Relaxed structures from a DFT study of an O vacancy near the interface of SiO2 on relaxed Si0.25Ge0.75(001)

They can include metastable forms and reference structures, such as a clean host or a free molecule. Learned potentials proposed many of the starting structures, and made any amorphous part.

A periodic cell (Ge140H8O143Si132, charge +1, net moment 1 μB), relaxed in HSE06:
423
Lattice="11.2212 11.2212 0 -11.2212 11.2212 0 0.0683 0.5976 30.4881" pbc="T T T"
O -0.635 5.563 0.145
O -0.617 16.77 0.164
O -0.074 0.311 0.381
O 3.598 11.134 0.441
O -0.078 11.545 0.351
Ge 1.688 7.416 0.504
O -5.83 9.283 0.473
O 5.379 9.303 0.485
O -7.633 11.092 0.481
Ge -4.551 12.39 0.497
Ge 6.695 12.398 0.516
Ge 1.684 18.65 0.524
Si 4.8 4.824 0.739
Si 4.803 16.04 0.74
Si 0.991 1.469 0.826
Si -4.529 6.375 0.76
Si -1.137 10.372 0.777
Si 10.088 10.374 0.845
Si 0.963 12.718 0.815
Si -4.539 17.604 0.762
Si -1.575 4.494 0.923
Si -1.584 15.711 0.92
Si -5.333 8.363 1.736
Si 5.886 8.375 1.739
Si -8.452 11.582 1.843
Si 2.766 11.607 1.803
Ge 2.911 5.809 1.891
Ge 0.094 8.647 1.941
Ge -5.551 14.149 1.933
Ge 5.68 14.154 1.942
Ge 2.909 17.026 1.89
Ge -2.875 11.398 2.008
Ge 8.351 11.414 2.05
Ge 0.099 19.864 1.981
Ge -0.149 3.032 2.113
Ge -0.175 14.248 2.136
Ge -2.896 5.753 2.35
Ge -2.904 16.973 2.346
Ge 1.464 4.4 3.344
Ge -6.928 7.265 3.291
Ge 4.292 7.272 3.292
Ge -4.154 9.815 3.321
Ge 7.063 9.819 3.335
Ge -9.637 10.02 3.331
Ge 1.579 10.029 3.295
Ge -7.049 12.829 3.339
Ge 4.168 12.831 3.328
Ge 1.457 15.619 3.344
Ge -1.353 7.286 3.425
Ge -1.36 18.496 3.44
Ge -1.503 1.606 3.524
Ge -1.527 12.804 3.517
Ge -4.208 15.405 3.59
Ge 7.021 15.411 3.596
Ge 0.045 0.142 4.749
Si 2.905 8.629 4.745
Ge -5.623 11.305 4.683
Ge 5.589 11.31 4.684
Ge 0.04 11.356 4.737
Si 2.833 3.006 4.772
Ge -5.646 5.754 4.787
Ge 0.035 5.788 4.776
Ge 5.571 5.752 4.785
Si -8.305 8.618 4.758
Si -2.738 8.614 4.837
Si 8.479 8.612 4.846
Si 2.831 14.226 4.768
Ge 0.033 17.003 4.786
Si -2.777 2.942 4.998
Si -2.789 14.151 4.992
Ge 1.44 1.594 6.142
Ge -4.156 7.166 6.147
Ge 1.474 7.226 6.125
Si 4.228 9.976 6.148
Ge 1.434 12.812 6.132
Ge -4.16 18.382 6.15
Ge 1.479 18.444 6.128
Si -1.356 4.386 6.202
Si 4.182 4.37 6.171
Si -6.983 9.974 6.151
Si -1.355 9.984 6.167
Si 9.867 9.987 6.168
Ge -4.227 12.701 6.195
Ge 6.999 12.707 6.187
Si -1.363 15.592 6.197
Si 4.184 15.591 6.166
Ge -5.586 8.595 7.54
Ge 5.628 8.595 7.536
Ge -8.367 11.373 7.546
Ge 2.847 11.377 7.545
Ge 5.594 14.188 7.546
Ge 0.031 2.986 7.571
Ge -2.759 5.764 7.581
Ge 2.826 5.774 7.563
Ge 0.027 8.597 7.562
Ge -2.749 11.341 7.58
Ge 8.472 11.347 7.576
Ge -5.632 14.183 7.552
Ge 0.028 14.201 7.568
Ge -2.761 16.975 7.577
Ge 2.833 16.995 7.562
Ge 0.033 19.82 7.558
Ge -1.379 1.58 8.991
Ge 1.446 4.359 9.001
Ge -6.992 7.199 8.977
Ge -1.392 7.201 9.005
Ge 4.222 7.197 8.974
Ge -4.161 9.948 8.993
Ge 7.062 9.948 8.983
Ge -9.759 9.97 8.999
Ge 1.455 9.971 8.999
Ge -7.016 12.801 9.008
Ge -1.38 12.795 8.993
Ge 4.204 12.809 8.999
Ge -4.169 15.545 8.985
Ge 1.442 15.587 8.987
Ge 7.055 15.552 8.984
Ge -1.385 18.415 8.987
Ge -0.003 5.741 10.394
Si -2.791 8.585 10.4
Si 2.855 8.584 10.393
Ge -5.575 11.378 10.394
Ge 0.027 11.373 10.416
Ge 5.647 11.382 10.378
Si -8.379 14.209 10.4
Si -2.747 14.188 10.387
Si 2.84 14.228 10.382
Si 8.471 14.19 10.387
Ge -5.613 16.971 10.373
Ge 0.004 16.969 10.389
Ge 5.617 16.974 10.379
Si -2.78 19.8 10.374
Si 2.858 19.801 10.395
Ge 0.028 22.598 10.408
Si -6.977 9.962 11.74
Si -1.423 9.959 11.741
Si 4.25 9.968 11.728
Ge -4.175 18.394 11.745
Si -1.407 21.168 11.718
Si -1.39 4.33 11.771
Ge -4.189 7.181 11.781
Ge 1.448 7.15 11.755
Ge -9.757 12.828 11.799
Ge -4.135 12.814 11.785
Ge 7.08 12.816 11.779
Ge 1.459 12.853 11.776
Si -7.009 15.576 11.76
Si -1.388 15.558 11.758
Si 4.199 15.596 11.755
Ge 1.45 18.378 11.759
Ge -0.037 8.545 13.09
Ge 5.61 8.578 13.146
Ge 8.484 11.34 13.149
Ge -8.308 11.376 13.141
Ge 2.928 11.418 13.102
Ge 5.636 14.272 13.135
Ge -2.776 16.951 13.128
Ge -0.036 19.771 13.094
Ge 0.012 3.004 13.22
Ge -2.786 5.71 13.153
Ge 2.815 5.702 13.197
Ge -5.646 8.571 13.188
Ge -2.736 11.363 13.19
Ge 0.027 14.246 13.207
Ge -5.557 14.274 13.155
Ge 2.816 16.935 13.21
Ge 1.396 10.016 14.35
Ge 1.402 21.185 14.425
Ge -1.417 7.121 14.581
Ge 4.187 7.162 14.566
Ge -4.15 9.918 14.573
Ge 7.096 9.907 14.559
Ge -6.871 12.812 14.556
Ge -1.377 12.842 14.615
Ge 4.34 12.827 14.574
Ge 9.847 12.772 14.6
Ge -1.38 18.312 14.555
Ge 4.111 18.429 14.633
Ge 1.463 4.309 14.741
Ge 1.439 15.567 14.74
Ge -4.196 15.683 14.652
Ge 6.961 15.683 14.65
Si 2.728 8.638 15.756
Ge 0.11 11.385 15.918
Si 8.334 14.137 15.878
Si -2.703 19.759 15.928
Si 2.646 19.829 15.946
Si -2.75 8.532 15.962
Ge 5.751 11.338 15.979
Ge -5.474 11.36 15.998
Si -8.296 14.086 16.03
Si 2.894 14.093 16.039
Si -2.784 14.25 15.978
Ge 0.111 22.577 15.961
Ge 5.61 5.93 16.104
Ge 5.543 17.151 16.122
Ge -0.052 5.74 16.166
Ge -0.001 17.036 16.156
Ge 3.757 10.365 17.019
Si 0.894 8.004 17.065
Si -0.932 9.569 17.053
Ge -7.461 10.383 17.06
Si -9.158 12.125 17.144
Si 2.06 12.092 17.126
Si -0.902 20.747 17.106
Si 7.191 12.731 17.348
Si -3.971 12.751 17.306
Si -6.865 15.49 17.32
Si 0.813 19.056 17.279
Ge -1.475 4.006 17.442
Si -4.199 7.369 17.449
Si 7.059 7.42 17.417
Si 4.271 15.52 17.371
Ge -1.338 15.427 17.515
H -0.394 3.022 17.907
H -0.325 14.381 18.001
O -2.756 12.089 18.219
O 8.412 12.147 18.313
O -3.549 6.19 18.358
O 6.475 8.57 18.449
O -3.475 17.525 18.361
O 3.462 5.077 18.472
O -4.716 8.505 18.521
H 3.939 9.936 18.471
H -7.253 10.02 18.529
Si -5.625 13.855 18.502
Si 5.549 13.894 18.535
O 3.314 16.326 18.473
O -1.29 9.928 18.617
O -1.317 21.195 18.636
Si 0.234 6.255 18.716
O 1.132 7.596 18.688
O 1.883 12.029 18.783
O -9.342 12.189 18.799
O -6.778 12.762 18.931
O 0.988 18.941 18.931
O 4.378 12.836 18.992
Si -2.417 5.383 19.16
Si -2.38 16.737 19.242
O 0.971 4.96 19.27
Si -2.174 11.078 19.34
Si 9.019 11.092 19.39
O -1.183 6.43 19.46
O 0.901 16.447 19.608
Si 2.501 4.635 19.688
Si -8.176 12.805 19.744
Si 2.933 12.834 19.72
Si 2.395 15.873 19.729
O 2.286 14.292 19.791
O -1.291 17.812 19.79
Si 6.643 9.18 19.945
O -5.022 14.444 19.875
O 6.265 14.428 19.883
O 2.609 3.094 20.029
Si -4.528 9.162 19.995
O -3.476 10.383 20.006
O 7.73 10.364 20.039
Si 0.309 17.907 19.979
O -1.198 11.849 20.389
O -3.051 4.839 20.542
O -5.967 9.696 20.537
O 5.224 9.778 20.478
O 9.97 11.822 20.498
O -3.164 16.125 20.526
O 2.805 5.407 21.047
O 7.088 8.011 20.988
Si -4.604 15.53 20.973
Si 6.716 15.482 21.002
O -5.784 16.633 21.044
O -4 8.05 21.064
O 3.003 16.361 21.128
O 5.6 16.642 21.066
O -7.952 12.116 21.163
O 3.16 12.298 21.206
O 3.995 7.625 21.256
O 4.013 18.737 21.279
O 0.65 18.278 21.503
Si 4.118 6.082 21.68
Si 4.44 9.094 21.732
Si 4.234 17.2 21.711
Si -6.766 8.988 21.769
Si -0.667 11.625 21.913
Si 10.591 11.453 21.963
O -8.072 9.797 22.243
O 3.136 9.908 22.19
O -10.235 11.474 22.152
O 0.932 11.478 22.183
O -1.084 21.148 22.199
O -1.353 10.248 22.337
Si -8.636 11.318 22.378
Si 2.54 11.405 22.39
O -4.465 14.743 22.354
O 6.841 14.685 22.38
Si 6.908 8.023 22.603
Si -4.241 8.019 22.673
O -0.562 7.853 22.845
O -1.242 12.825 22.821
Si 0.56 6.697 22.922
O 5.55 8.877 22.915
O -5.656 8.784 22.956
O 9.94 12.437 23.061
Si 0.463 18.005 23.081
O -4.276 6.493 23.186
O -4.398 17.734 23.16
O 4.042 5.901 23.276
O 8.151 8.689 23.327
O 4.21 17.043 23.314
Si -1.482 9.046 23.376
O -0.239 16.578 23.397
O -0.206 5.382 23.468
O -3.053 8.728 23.471
Si -1.539 20.313 23.491
O -0.534 19.094 23.702
O -8.132 11.866 23.811
O 3.072 11.907 23.829
O 1.882 18.124 23.826
Si 6.568 14.249 23.907
Si -4.688 14.286 23.876
O 1.77 7.056 23.969
O -5.998 13.375 24.05
O 5.173 13.465 24.073
Si -1.856 13.168 24.277
O 7.692 13.168 24.312
O -3.451 13.34 24.269
Si 9.302 13.121 24.378
O -1.428 3.408 24.464
Si 3.12 6.361 24.53
Si 3.193 17.484 24.499
Si -4.105 17.127 24.64
Si -1.101 4.941 24.726
Si -4.032 5.913 24.684
O -1.222 14.561 24.743
Si -1.089 16.157 24.714
O -0.995 9.435 24.842
O 6.599 15.623 24.782
O -4.782 15.654 24.756
O -2.514 16.917 24.775
O -1.52 21.195 24.803
O -2.436 5.836 24.901
Si -7.141 12.591 24.872
Si 4.085 12.599 24.892
O -1.531 11.99 25.321
O 2.826 16.176 25.349
O 2.803 5.047 25.395
O 3.925 7.426 25.434
O 3.905 18.577 25.447
O -4.721 6.963 25.717
O 6.517 6.981 25.706
O 9.738 12.354 25.732
O -8.01 13.691 25.659
O 3.209 13.626 25.766
Si -0.867 10.641 25.879
O 4.783 11.56 25.936
Si 10.204 10.841 26.024
O -6.499 11.571 25.967
O -0.264 16.559 26.033
O -0.247 5.093 26.075
O 0.713 10.865 26.118
O 0.597 21.982 26.141
Si 3.224 3.883 26.418
Si -6.056 7.573 26.441
Si 5.184 7.598 26.437
Si 3.244 15.078 26.442
O -6.025 9.142 26.858
O 5.233 9.158 26.882
O -6.569 15.397 27.106
O 4.681 15.401 27.095
Si -6.735 10.562 27.227
Si 4.544 10.593 27.231
O -1.568 10.177 27.264
O 9.563 10.226 27.375
O -8.337 10.401 27.395
O 2.943 10.486 27.433
Si -9.813 11.005 27.523
Si 1.459 11.074 27.535
O 2.181 3.817 27.623
Si -0.487 16.368 27.611
Si -0.479 5.05 27.659
O 2.213 15.092 27.657
O 4.992 6.708 27.773
O -9.89 12.579 27.825
O 4.994 17.926 27.796
O 1.336 12.633 27.884
O -1.975 5.575 28.001
O -1.992 16.846 27.984
O -0.272 14.823 28.096
O -0.269 3.534 28.226
Si -5.983 16.392 28.228
Si 5.246 16.386 28.237
O 0.6 6.068 28.321
O 0.596 17.339 28.329
Si 1.193 2.842 28.415
Si 1.172 14.137 28.408
O -4.418 16.001 28.351
O 6.809 15.993 28.363
Si -0.892 9.729 28.66
O 0.658 10.224 28.656
O -6.199 11.136 28.663
O 5.101 11.171 28.66
Si -0.937 20.954 28.731
O 0.619 21.435 28.694
O -0.85 8.144 28.904
O -0.893 19.367 28.953
Si -3.145 5.438 29.1
Si -3.154 16.674 29.087
Si 0.198 7.066 29.533
Si 0.187 18.306 29.561
H -3.803 13.55 29.741
O -6.695 16.217 29.668
O 4.53 16.196 29.672
O -3.683 6.836 29.766
H 7.452 13.55 29.762
O -3.699 18.064 29.765
O -1.711 10.42 29.864
O 1.607 2.805 29.968
O 9.486 10.406 29.956
O 1.509 14.138 29.979
O -2.556 4.484 30.29
Si -6.122 11.318 30.297
Si 5.125 11.342 30.296
O -2.551 15.714 30.266
H 2.763 9.028 30.45
H 2.754 20.265 30.47

A periodic cell (Ge140H8O143Si132), relaxed in HSE06:
423
Lattice="11.2212 11.2212 0 -11.2212 11.2212 0 0.0683 0.5976 30.4881" pbc="T T T"
O -0.609 5.546 0.09
O -0.686 16.851 0.152
O -0.09 0.33 0.357
O -7.63 11.125 0.442
O 3.587 11.144 0.425
O -0.09 11.548 0.359
Ge 1.678 7.426 0.48
O -5.84 9.301 0.474
O 5.363 9.311 0.496
Ge -4.54 12.402 0.499
Ge 6.685 12.401 0.503
Ge 1.677 18.668 0.529
Si 4.796 4.834 0.706
Si -4.529 6.386 0.73
Si 4.804 16.05 0.72
Si 0.971 1.504 0.768
Si -1.148 10.381 0.802
Si 10.084 10.386 0.831
Si 0.959 12.72 0.807
Si -4.549 17.623 0.753
Si -1.572 4.498 0.87
Si -1.611 15.746 0.899
Si -5.331 8.371 1.727
Si 5.877 8.382 1.746
Si -8.463 11.616 1.796
Si 2.763 11.61 1.797
Ge 2.906 5.816 1.868
Ge 0.093 8.648 1.938
Ge -5.555 14.165 1.919
Ge 5.674 14.161 1.929
Ge 2.912 17.036 1.881
Ge -2.878 11.414 2.028
Ge 8.344 11.417 2.039
Ge 0.093 19.883 1.982
Ge -0.16 3.041 2.094
Ge -0.181 14.276 2.101
Ge -2.89 5.752 2.31
Ge -2.922 16.987 2.348
Ge 1.459 4.406 3.328
Ge -6.924 7.272 3.287
Ge 4.286 7.27 3.289
Ge -4.159 9.82 3.323
Ge 7.062 9.823 3.336
Ge -9.635 10.047 3.315
Ge 1.581 10.03 3.292
Ge -7.057 12.839 3.318
Ge 4.167 12.835 3.321
Ge 1.454 15.628 3.333
Ge -1.357 7.281 3.414
Ge -1.364 18.505 3.437
Ge -1.506 1.61 3.512
Ge -1.518 12.831 3.512
Ge -4.217 15.414 3.59
Ge 7.027 15.418 3.577
Ge 0.042 0.15 4.748
Si -8.307 8.632 4.749
Si 2.904 8.63 4.745
Ge -5.632 11.314 4.677
Ge 5.589 11.316 4.683
Ge 0.043 11.367 4.731
Si 2.828 3.012 4.763
Ge -5.64 5.756 4.781
Ge 0.034 5.79 4.771
Ge 5.565 5.756 4.792
Si -2.738 8.613 4.831
Si 8.478 8.617 4.849
Si 2.828 14.231 4.76
Ge 0.033 17.011 4.781
Si -2.778 2.946 4.989
Si -2.788 14.164 4.993
Ge 1.441 1.599 6.141
Ge -4.152 7.166 6.148
Ge 1.474 7.226 6.125
Si 4.231 9.978 6.148
Ge 1.44 12.814 6.134
Ge 1.478 18.448 6.13
Si -1.355 4.385 6.199
Si 4.177 4.37 6.173
Si -6.984 9.979 6.152
Si -1.352 9.986 6.16
Si 9.867 9.989 6.175
Ge -4.226 12.707 6.192
Ge 7 12.711 6.188
Si -1.359 15.602 6.202
Si 4.185 15.591 6.163
Ge -4.16 18.387 6.156
Ge -5.583 8.597 7.541
Ge 5.629 8.599 7.543
Ge 2.852 11.377 7.549
Ge 0.032 2.988 7.574
Ge -2.754 5.762 7.583
Ge 2.824 5.774 7.568
Ge 0.029 8.599 7.563
Ge -2.748 11.341 7.578
Ge 8.469 11.348 7.585
Ge -8.367 11.378 7.552
Ge -5.632 14.185 7.556
Ge 0.033 14.203 7.572
Ge 5.593 14.187 7.552
Ge -2.757 16.982 7.588
Ge 2.833 16.99 7.566
Ge 0.031 19.82 7.571
Ge -1.377 1.58 8.997
Ge 1.445 4.358 9.01
Ge -6.987 7.194 8.978
Ge -1.385 7.197 9.009
Ge 4.225 7.197 8.979
Ge -4.153 9.944 8.999
Ge 7.06 9.949 9.001
Ge -9.756 9.971 9.009
Ge 1.463 9.968 9.003
Ge -7.013 12.802 9.019
Ge -1.374 12.793 8.995
Ge 4.21 12.802 9.013
Ge -4.165 15.548 8.991
Ge 7.059 15.549 8.987
Ge 1.451 15.572 9.008
Ge -1.385 18.417 9.016
Ge 0.001 5.739 10.409
Si -2.78 8.58 10.408
Si 2.86 8.578 10.403
Ge -5.569 11.373 10.402
Ge 0.035 11.371 10.419
Ge 5.646 11.377 10.409
Si -8.376 14.214 10.414
Si -2.744 14.182 10.392
Si 2.851 14.205 10.417
Si 8.474 14.187 10.396
Ge -5.607 16.974 10.38
Ge 0.009 16.955 10.409
Ge 5.624 16.972 10.383
Si -2.788 19.806 10.408
Si 2.867 19.798 10.4
Ge 0.032 22.599 10.418
Si -1.398 9.951 11.745
Si -1.407 21.182 11.741
Si -1.393 4.327 11.783
Ge 1.458 7.147 11.768
Ge -4.178 7.17 11.787
Si -6.964 9.951 11.754
Si 4.245 9.956 11.759
Ge -9.758 12.829 11.812
Ge -4.128 12.809 11.794
Ge 1.471 12.813 11.818
Ge 7.09 12.814 11.8
Si -1.387 15.539 11.78
Si -7.005 15.589 11.772
Si 4.226 15.585 11.77
Ge -4.194 18.396 11.782
Ge 1.467 18.367 11.768
Ge -0.028 8.533 13.106
Ge -8.303 11.369 13.145
Ge -2.787 16.935 13.144
Ge -0.032 19.761 13.088
Ge 0.019 3.008 13.235
Ge -2.777 5.717 13.169
Ge 2.829 5.709 13.222
Ge -5.622 8.564 13.204
Ge 5.58 8.567 13.206
Ge -2.72 11.352 13.185
Ge 2.914 11.357 13.178
Ge 8.495 11.358 13.193
Ge 0.03 14.218 13.232
Ge -5.56 14.269 13.157
Ge 5.664 14.272 13.172
Ge 2.847 16.929 13.219
Ge 1.408 21.163 14.419
Ge 1.407 9.917 14.462
Ge -1.356 7.077 14.584
Ge -4.103 9.9 14.585
Ge 7.097 9.907 14.582
Ge -6.869 12.806 14.565
Ge -1.362 12.792 14.644
Ge 4.352 12.813 14.583
Ge -1.376 18.303 14.55
Ge 1.447 4.339 14.746
Ge 4.12 7.193 14.662
Ge 9.849 12.812 14.653
Ge 1.462 15.556 14.732
Ge -4.213 15.669 14.674
Ge 7.013 15.672 14.696
Ge 4.155 18.404 14.659
Si -2.705 19.732 15.936
Si 2.663 19.808 15.934
Ge 0.106 22.55 15.949
Si -2.678 8.519 15.958
Si 2.648 8.568 16.008
Ge -5.449 11.348 15.982
Ge 0.1 11.314 15.974
Ge 5.77 11.354 16.001
Si -8.326 14.069 16.02
Si 2.906 14.087 16.041
Si -2.782 14.225 15.972
Si 8.436 14.235 16.009
Ge 5.569 5.909 16.131
Ge 0.023 17.03 16.134
Ge 0.031 5.808 16.194
Ge 5.6 17.141 16.171
Ge -7.433 10.362 17.027
Ge 3.781 10.374 17.047
Si -9.156 12.07 17.116
Si 2.056 12.086 17.121
Si -0.899 20.721 17.106
Si -0.874 9.479 17.166
Si -3.991 12.759 17.317
Si 7.221 12.764 17.349
Si -6.95 15.485 17.344
Si 0.832 19.042 17.276
Si 7.055 7.376 17.423
Si 0.845 7.782 17.423
Si 4.283 15.509 17.382
Ge -1.31 4.191 17.525
Si -4.119 7.396 17.462
Ge -1.307 15.407 17.469
H -0.303 3.132 17.997
H -0.293 14.364 17.96
O -2.789 12.122 18.271
O 8.43 12.135 18.3
O -3.384 6.332 18.433
O -3.488 17.468 18.363
O 3.3 5.029 18.469
O 6.5 8.536 18.461
O -4.703 8.562 18.477
H -7.233 10.007 18.498
H 3.983 10.047 18.524
Si -5.669 13.865 18.495
Si 5.541 13.865 18.543
O 3.305 16.299 18.48
O -1.32 21.168 18.636
O -1.33 9.935 18.682
O -9.336 12.028 18.775
O 1.849 12.053 18.778
O -6.817 12.776 18.943
O 1.019 18.914 18.929
O 4.355 12.806 18.961
O 1.026 7.618 19.085
Si -2.34 16.701 19.193
Si -2.31 5.483 19.285
Si -2.201 11.102 19.378
Si 9.024 11.083 19.375
O 0.885 16.416 19.604
Si 2.421 4.574 19.746
O 0.908 5.106 19.668
Si -8.236 12.756 19.714
Si 2.926 12.812 19.715
Si 2.387 15.86 19.738
O -1.286 17.813 19.735
O 2.386 3.001 19.908
O -1.23 6.505 19.949
Si 6.667 9.163 19.947
O 2.316 14.281 19.866
O -5.027 14.432 19.863
O 6.194 14.353 19.939
Si -4.545 9.184 19.967
O 7.724 10.375 20.03
Si 0.309 17.888 19.963
O -3.5 10.41 20.055
Si 0.382 6.566 20.175
O -1.215 11.867 20.431
O -3.1 4.784 20.518
O -5.989 9.71 20.505
O 5.231 9.714 20.487
O 9.987 11.817 20.471
O -3.061 16.026 20.485
Si -4.527 15.508 20.93
O -4.041 8.037 21.011
O 7.154 8.02 20.999
Si 6.683 15.448 20.996
O -5.618 16.701 20.981
O 3.005 5.157 21.123
O 2.958 16.413 21.129
O 5.557 16.603 21.056
O 3.959 7.542 21.208
O -7.979 12.14 21.165
O 3.16 12.222 21.182
O 4.04 18.749 21.3
O 0.608 18.26 21.499
Si 4.245 6.015 21.65
Si 4.423 9.008 21.708
Si 4.218 17.203 21.712
Si -6.753 9.011 21.761
Si 10.587 11.461 21.944
Si -0.662 11.69 21.95
O -8.065 9.807 22.24
O 3.129 9.836 22.18
O 0.928 11.41 22.182
O -10.243 11.459 22.171
O -1.116 21.165 22.188
O -4.443 14.736 22.324
Si -8.64 11.322 22.377
Si 2.542 11.341 22.372
O 6.839 14.691 22.396
O -1.481 10.435 22.508
Si 0.526 6.802 22.604
Si -4.247 8.005 22.619
Si 6.936 8.008 22.605
O -0.366 8.134 22.783
O -1.107 12.965 22.836
O -5.616 8.843 22.932
O 5.516 8.762 22.901
O 9.93 12.47 23.015
O -4.373 6.488 23.146
O -4.268 17.71 23.138
Si 0.418 18.016 23.079
O -0.315 5.582 23.273
O 4.246 5.872 23.259
O 4.165 17.04 23.316
O -2.987 8.598 23.391
O 8.104 8.767 23.369
Si -1.475 9.11 23.392
O -0.286 16.595 23.427
O 1.885 6.919 23.516
Si -1.568 20.351 23.493
O -0.585 19.111 23.686
O -8.121 11.868 23.807
O 3.087 11.867 23.803
Si -4.651 14.265 23.84
O 1.838 18.145 23.826
Si 6.572 14.265 23.92
O -5.968 13.365 24.026
O 5.217 13.41 24.068
O -3.416 13.303 24.202
O -1.282 3.478 24.343
Si -1.814 13.203 24.274
Si 9.374 13.207 24.339
Si 3.14 6.322 24.359
O 7.765 13.281 24.367
Si 3.157 17.513 24.491
Si -1.095 5.047 24.58
Si -4.09 5.924 24.641
Si -4.099 17.119 24.639
O -4.724 15.623 24.734
O -2.492 5.824 24.802
O -1.271 14.602 24.827
O 6.521 15.646 24.783
Si -1.104 16.194 24.769
O -1.5 21.253 24.792
O -1.109 9.396 24.919
Si -7.119 12.597 24.852
Si 4.077 12.594 24.866
O -2.514 16.971 24.893
O 2.771 5.032 25.253
O 3.808 7.422 25.347
O -1.488 12.004 25.296
O 2.799 16.224 25.372
O 3.885 18.619 25.415
O 6.409 6.965 25.642
O -7.987 13.705 25.627
O -4.738 6.989 25.687
O 9.843 12.438 25.684
O 3.191 13.66 25.682
O -0.258 5.26 25.94
Si -0.902 10.639 25.897
Si 10.247 10.909 25.994
O -6.475 11.587 25.957
O 4.743 11.582 25.953
O 0.691 10.794 26.12
O -0.23 16.587 26.06
O 0.636 21.995 26.117
Si 3.219 3.921 26.335
Si -6.075 7.591 26.413
Si 5.075 7.598 26.354
Si 3.225 15.085 26.416
O 5.15 9.155 26.802
O -6.029 9.153 26.851
O -6.579 15.46 27.027
O 4.661 15.384 27.086
Si -6.714 10.585 27.22
Si 4.506 10.589 27.222
O -1.607 10.247 27.302
O 9.592 10.326 27.355
O -8.316 10.451 27.402
Si -0.493 5.14 27.528
O 2.911 10.493 27.457
Si -9.792 11.056 27.502
Si 1.421 11.063 27.535
O 2.186 3.876 27.553
O 2.193 15.066 27.63
Si -0.48 16.387 27.633
O 4.898 6.742 27.718
O -9.887 12.637 27.759
O 1.271 12.631 27.829
O 4.965 17.923 27.754
O -1.993 5.626 27.918
O -1.984 16.884 27.985
O -0.278 3.606 28.051
O -0.29 14.838 28.115
O 0.579 6.136 28.233
Si -6.012 16.439 28.176
Si 5.236 16.389 28.206
Si 1.168 2.909 28.324
O 6.805 16.015 28.315
O -4.436 16.085 28.293
Si 1.149 14.126 28.389
O 0.611 17.334 28.368
Si -0.928 9.757 28.683
O 0.626 10.241 28.68
O 5.094 11.135 28.652
O -6.161 11.152 28.653
Si -0.914 21.01 28.7
O 0.636 21.51 28.686
O -0.886 8.167 28.904
O -0.85 19.415 28.874
Si -3.144 5.464 29.039
Si -3.17 16.722 29.064
Si 0.19 7.089 29.489
O -6.695 16.235 29.628
Si 0.179 18.346 29.556
O -3.689 6.849 29.73
H -3.784 13.557 29.744
O 4.537 16.205 29.651
H 7.447 13.555 29.751
O -3.708 18.109 29.753
O 1.516 2.87 29.895
O -1.743 10.43 29.898
O 9.491 10.407 29.94
O 1.518 14.102 29.952
O -2.539 4.502 30.216
O -2.584 15.752 30.245
Si -6.109 11.336 30.288
Si 5.114 11.339 30.287
H 2.753 9.042 30.435
H 2.746 20.282 30.469
